{"compound": "monoclinic hafnium dioxide", "space_group": "P2_1/c", "system": "defect pair of hafnium-site titanium and an oxygen interstitial (Ti_Hf–O_i), charge -1, spin 1/2, about C1 symmetry, nucleus: O with 2 O at 2.03 to 2.30 Å and 3 Hf at 2.12 to 2.32 Å, part of the defect and with the most spin", "method": "DD-PBE0 on HSE06 geometries", "remark": "this charge is never the stable one", "isotropic part of the ¹⁷O hyperfine tensor [MHz]": -54.9, "electron–nuclear dipolar coupling constant T for ¹⁷O (A∥ = A_iso + 2T) [MHz]": -94.9, "nuclear quadrupole coupling constant of ¹⁷O [MHz]": -8.50, "local spin population from Voronoi analysis [electrons]": 0.583}
{"compound": "m-zirconium oxide", "system": "zirconium-site osmium (Os_Zr), charge +1, spin 3/2, about C1 symmetry, nucleus: O with 1 Os at 2.04 Å and 3 Zr at 2.23 to 2.52 Å, 2.04 Å from the atom with the most spin", "method": "PBEsol on HSE06 geometries", "isotropic part of the ¹⁷O hyperfine tensor [MHz]": -1.70, "electron–nuclear dipolar coupling constant T for ¹⁷O (A∥ = A_iso + 2T) [MHz]": 3.34, "nuclear quadrupole coupling constant of ¹⁷O [MHz]": -3.24, "local spin population from Voronoi analysis [electrons]": 0.133}